Calculated properties

SrCd3F8 (space group Pm-3m), P = 8 GPa / GW (G0W0 from PBE) / theoretical smallest direct gap 6.543 eV
ZnO (zinc oxide) (space group F-43m), under uniaxial strain of +0.8% in the [111] direction / PBE+D3(BJ) / energy relative to the unstrained cell 0.352 meV/atom / uniaxial stress, positive in tension 1.286 GPa